Calculated properties

| formula | space group | case | theory | remark | result |
|---|---|---|---|---|---|
| TaSnS4 | P2/m | sheet, 1 layer | PBE+D3(BJ) | - | DOS within ~0.2 eV of E_F 0.415 states/eV per atom |
| CrTaO4(100) surface | Cmmm, No. 65 | film 9.7 angstroms in thickness | AM05 | - | DOS within ~0.2 eV of E_F 0.411 states/eV per atom; spin polarization near E_F 68.78 %; highest spin moment of any atom 2.394 Bohr magnetons |
| Pd4Au3Ag2In3 | Imm2 | (010) surface, 18.9 Å film | PBE | - | DOS within ~0.2 eV of E_F 0.385 states/eV per atom |
| LuNiZnIn(110) surface | F-43m, No. 216 | film 9.1 angstroms in thickness | PBEsol | doubtful | DOS within ~0.2 eV of E_F 0.647 states/eV per atom |
| ReSTe | P6_3mc, No. 186 | freestanding sheet, 1L nanosheet | PBE+D3(BJ) | - | DOS within ~0.2 eV of E_F 0.751 states/eV per atom |
| lautite (CuAsS) | Pnma, No. 62 | (100) surface, film 22.3 angstroms in thickness | PBE+D3 | doubtful | DOS within ~0.2 eV of E_F 0.061 states/eV per atom |
| Ta2Ga3 | P4/m | - | PBEsol | - | DOS within ~0.2 eV of E_F 0.477 states/eV per atom |
| MoSi2-type AlAu2(001) surface | - | film 8.8 angstroms in thickness | PBEsol | doubtful | DOS within ~0.2 eV of E_F 0.316 states/eV per atom |